NaPtPS₂O₂ [#46]; EV93 (remark: doubtful); direction-averaged hole mass mh (harmonic mean) 2.995 m0
Mg₂Zn₃O₅ [#119], at 3 GPa; DFT-PBEsol (remark: without LO-TO splitting); ω_max(Γ) 626 cm⁻¹
LuCo₂Ge₂ [#139], -1.5% uniaxial strain along [001]; HISS; calculated band gap Eg 0.0 eV
CoPdPt₂Ni₄Ge₂Si₂ [#107]; r²SCAN+rVV10; atomic volume 13 Å³/atom
LiRhSe₂ [#166]; DFT (r2SCAN); enthalpy of formation -0.8 eV atom⁻¹
Ti2Mo2Cu [I4/mmm]; DFT-PBEsol (remark: doubtful); c-axis Drude plasma frequency 3.161 eV; product of resistivity and electron mean free path along the c direction 16.65 10⁻¹⁶ Ω m²
NaLiCdO₂ [#156]; r²SCAN+D4 (remark: without LO-TO splitting); ω_max(Γ) 506 cm⁻¹
CsRbSrSe2O8 [R3m]; WC; calculated band gap Eg 3.1 eV